r²SCAN run on MgIn2GeN4 (space group I-42m), Vac_{Ge}× center finished: vacancy-induced change in total magnetic moment = 0.00 μ_B
r²SCAN run on HgCd4Te5 (space group R3m) finished: G-modulus = 14 GPa, Young modulus = 38 GPa